Computed values

Q: What does DFT (r2SCAN) give for an O dangling bond (backed by one Si) with F in place of the O near the interface of SiO2 on Si(001) (model 3) (5.4 Å into the amorphous SiO2 from interface 1) (remark: one site in one model; shallow levels aren't counted)?
A: The stable charge state throughout the Si band gap is 0.00 e.